Computed values

low-density non-crystalline InGaZnO4 (mass density 5.53 g/cm³), O atom (bonded to 1 In, 1 Ga and 2 Zn at 2.00 to 2.15 Å), melt-quench model no. 5, without defects
functional: LAK on r2SCAN geometries
remark: such values missed their lab check; a learned potential made the glass
¹⁷O QCC (C_Q): 2.49 MHz